monoclinic La4PAsSb2 [P2/m], [001] axis strained uniaxially by +0.5% by TM → average DOS within approximately ±0.2 eV of the Fermi level 0.125 states/eV per atom